Calculated properties

Q: What does LAK + Boltzmann transport with a constant relaxation time give for cesium (space group Im-3m, no. 229) (crystal structure from r2SCAN) (remark: the same calculation in r2SCAN missed its lab check on Hall coefficients for a constant mean free path)?
A: The ordinary Hall coefficient R0 in the weak-field limit at 295 K (negative for electron-like carriers) is -7.36 ×10⁻¹⁰ m³/C.

Task: estimate the r2SCAN + Boltzmann transport with a constant relaxation time result for ZrRhSn (space group P-62c, no. 190) (crystal structure from r2SCAN) (remark: this method missed its lab check on Hall coefficients for a constant mean free path; so anisotropic that a polycrystal's value can lie far from the mean).
Answer: ordinary RH (B ∥ a, B → 0, 295 K) -7.83 ×10⁻¹⁰ m³/C, initial slope dρ_H/dB of the ordinary Hall resistivity at 295 K for B ∥ c (negative if electron-like) -3.01 ×10⁻¹⁰ m³/C and ordinary Hall coefficient R0 in the weak-field limit at 295 K, averaged over directions (negative for electron-like carriers) -6.22 ×10⁻¹⁰ m³/C

Task: estimate the HSE06 + Boltzmann transport with a constant mean free path result for YCI (space group C2/m, no. 12) (after r2SCAN structural relaxation, unit cell with b < a < c) (remark: the same calculation in r2SCAN missed its lab check; without dispersion, so weakly bound layers or chains may lie too far apart; so anisotropic that a polycrystal's value can lie far from the mean; numerically unsure, as it hardly conducts in one direction).
Answer: ordinary Hall coefficient R0 in the weak-field limit at 295 K, averaged over directions (negative for electron-like carriers) 36.3 ×10⁻¹⁰ m³/C

Q: What does PBEsol + Boltzmann transport with electron-phonon scattering give for Pt₂CdZn (space group P4/mmm, no. 123) (remark: the same calculation in r2SCAN missed its lab check on Hall coefficients for a constant mean free path)?
A: The ordinary RH (B ∥ a, B → 0, 295 K) is 0.118 ×10⁻¹⁰ m³/C, the initial slope dρ_H/dB of the ordinary Hall resistivity at 295 K for B ∥ c (negative if electron-like) is 1.70 ×10⁻¹⁰ m³/C, the ordinary Hall coefficient R0 in the weak-field limit at 295 K, averaged over directions (negative for electron-like carriers) is 0.647 ×10⁻¹⁰ m³/C and the lattice-scattering-limited Hall mobility at 295 K based on averages over directions is 20 cm² V⁻¹ s⁻¹.

Task: estimate the HSE06 + Boltzmann transport with a constant mean free path result for ZrReSi (space group P-62m, no. 189) (crystal structure from r2SCAN) (remark: the same calculation in r2SCAN missed its lab check; so anisotropic that a polycrystal's value can lie far from the mean).
Answer: ordinary RH (B ∥ a, B → 0, 295 K) 13.4 ×10⁻¹⁰ m³/C, initial slope dρ_H/dB of the ordinary Hall resistivity at 295 K for B ∥ c (negative if electron-like) 28.6 ×10⁻¹⁰ m³/C and ordinary Hall coefficient R0 in the weak-field limit at 295 K, averaged over directions (negative for electron-like carriers) 18.4 ×10⁻¹⁰ m³/C

Task: estimate the LAK + Boltzmann transport with a constant mean free path result for LaIrP (space group I4₁md, no. 109) (crystal structure from r2SCAN) (remark: the same calculation in r2SCAN missed its lab check; a component's sign depends on the scattering that is assumed).
Answer: ordinary RH (B ∥ a, B → 0, 295 K) 2.65 ×10⁻¹⁰ m³/C, initial slope dρ_H/dB of the ordinary Hall resistivity at 295 K for B ∥ c (negative if electron-like) 1.01 ×10⁻¹⁰ m³/C and ordinary Hall coefficient R0 in the weak-field limit at 295 K, averaged over directions (negative for electron-like carriers) 2.10 ×10⁻¹⁰ m³/C

Task: estimate the r2SCAN + SOC + Boltzmann transport with a constant relaxation time result for AuTlSb (space group Pna2₁, no. 33) (r2SCAN-optimized geometry with lattice parameters c < a < b) (remark: the same calculation in r2SCAN missed its lab check on Hall coefficients for a constant mean free path; without dispersion, so weakly bound layers or chains may lie too far apart; so anisotropic that a polycrystal's value can lie far from the mean).
Answer: ordinary RH (B ∥ a, B → 0, 295 K) 32.2 ×10⁻¹⁰ m³/C, initial slope dρ_H/dB of the ordinary Hall resistivity for B ∥ b at 295 K (negative if electron-like) 22.1 ×10⁻¹⁰ m³/C, initial slope dρ_H/dB of the ordinary Hall resistivity at 295 K for B ∥ c (negative if electron-like) 30.5 ×10⁻¹⁰ m³/C and ordinary Hall coefficient R0 in the weak-field limit at 295 K, averaged over directions (negative for electron-like carriers) 28.3 ×10⁻¹⁰ m³/C

Q: What does r2SCAN + SOC + Boltzmann transport with a constant mean free path give for B2 TiRu (space group Pm-3m) (r2SCAN structure) (remark: the same calculation in r2SCAN missed its lab check)?
A: The ordinary Hall coefficient R0 in the weak-field limit at 295 K (negative for electron-like carriers) is 2.18 ×10⁻¹⁰ m³/C.

Task: estimate the r2SCAN + SOC + Boltzmann transport with a constant mean free path result for NbPd2 (space group Immm) (r2SCAN structure, axes a < b < c) (remark: the same calculation in r2SCAN missed its lab check; the mean Hall coefficient's sign depends on the scattering that is assumed; so anisotropic that a polycrystal's value can lie far from the mean).
Answer: ordinary RH (B ∥ a, B → 0, 295 K) -0.359 ×10⁻¹⁰ m³/C, initial slope dρ_H/dB of the ordinary Hall resistivity for B ∥ b at 295 K (negative if electron-like) -1.11 ×10⁻¹⁰ m³/C, initial slope dρ_H/dB of the ordinary Hall resistivity at 295 K for B ∥ c (negative if electron-like) 0.847 ×10⁻¹⁰ m³/C and ordinary Hall coefficient R0 in the weak-field limit at 295 K, averaged over directions (negative for electron-like carriers) -0.206 ×10⁻¹⁰ m³/C

Q: What does PBEsol + Boltzmann transport with a constant mean free path give for La₂IrIn₈ (space group P4/mmm, no. 123) (crystal structure from r2SCAN) (remark: the same calculation in r2SCAN missed its lab check; so anisotropic that a polycrystal's value can lie far from the mean)?
A: The ordinary RH (B ∥ a, B → 0, 295 K) is -2.60 ×10⁻¹⁰ m³/C, the initial slope dρ_H/dB of the ordinary Hall resistivity at 295 K for B ∥ c (negative if electron-like) is -5.01 ×10⁻¹⁰ m³/C and the ordinary Hall coefficient R0 in the weak-field limit at 295 K, averaged over directions (negative for electron-like carriers) is -3.40 ×10⁻¹⁰ m³/C.

Q: What does r2SCAN + Boltzmann transport with a constant relaxation time give for Fe3Al2Si4 (space group Cmcm) (r2SCAN structure, axes a < c < b) (remark: this method missed its lab check on Hall coefficients for a constant mean free path; so anisotropic that a polycrystal's value can lie far from the mean; numerically unsure, as it hardly conducts in one direction)?
A: The ordinary RH (B ∥ a, B → 0, 295 K) is 48.2 ×10⁻¹⁰ m³/C, the initial slope dρ_H/dB of the ordinary Hall resistivity for B ∥ b at 295 K (negative if electron-like) is 5.34 ×10⁻¹⁰ m³/C, the initial slope dρ_H/dB of the ordinary Hall resistivity at 295 K for B ∥ c (negative if electron-like) is 5.65 ×10⁻¹⁰ m³/C and the ordinary Hall coefficient R0 in the weak-field limit at 295 K, averaged over directions (negative for electron-like carriers) is 19.7 ×10⁻¹⁰ m³/C.

Task: estimate the r2SCAN + Boltzmann transport with a constant mean free path result for alpha-LuAlB₄ (r2SCAN-optimized geometry with lattice parameters c < a < b) (remark: this method missed its lab check; the mean Hall coefficient's sign depends on the scattering that is assumed; the bands' parts of the mean Hall coefficient nearly cancel, so unequal scattering could change even its sign; so anisotropic that a polycrystal's value can lie far from the mean).
Answer: ordinary RH (B ∥ a, B → 0, 295 K) 5.75 ×10⁻¹⁰ m³/C, initial slope dρ_H/dB of the ordinary Hall resistivity for B ∥ b at 295 K (negative if electron-like) -1.37 ×10⁻¹⁰ m³/C, initial slope dρ_H/dB of the ordinary Hall resistivity at 295 K for B ∥ c (negative if electron-like) -4.09 ×10⁻¹⁰ m³/C and ordinary Hall coefficient R0 in the weak-field limit at 295 K, averaged over directions (negative for electron-like carriers) 0.099 ×10⁻¹⁰ m³/C